Simulation summary

Formula; Space group; Case; Functional; Remark; Result
Sn2CaSrN4; P4mm; -; DFT-r2SCAN; -; frequency of the lowest Γ-point optical mode (negative values denote imaginary frequencies) 45.84 1/cm
SnCd4SiO8; I-4; keeping the Zn4SnSiO8 lattice; DFT-PBEsol; without LO-TO splitting; ω_max(Γ) 876 1/cm
Mg4TeSe3; Pm-3m; +1% (111) biaxial strain; PBEsol+D3(BJ)-ATM; -; frequency of the lowest Γ-point optical mode (negative values denote imaginary frequencies) 49.86 1/cm
CoSnCl4F2; P-1; -; DFT-r2SCAN; -; "aggregate compressional wave velocity VP 4.095 km s⁻¹; transverse elastic wave velocity in the polycrystal 2.445 km s⁻¹; θD from elastic constants 293.0 K"
Sc2TeS; R3m; +2% (11-20) biaxial strain; DFT-r2SCAN; doubtful: the average over energy may be far from the value at the Fermi level itself, and can even change the other way; density of electronic states g(E) within roughly 0.2 eV on either side of the Fermi level 0.222 states/eV per atom
Al3BN4; P-43m; +0.5% (110) biaxial strain; r2SCAN+D4; without LO-TO splitting; ω_max(Γ) 787 1/cm
AlIn3N2SbP; Cm; -; DFT-HSE06; -; density of electronic states g(E) within roughly 0.4 eV on either side of the Fermi level 0.058 states/eV per atom
Cd7MgSSe7; P3m1; -1.5% (0001) biaxial strain; r2SCAN+SOC; -; "strain-induced change in total energy 3.360 meV atom⁻¹; average in-plane stress (σxx + σyy)/2 (tensile > 0) -1.291 GPa"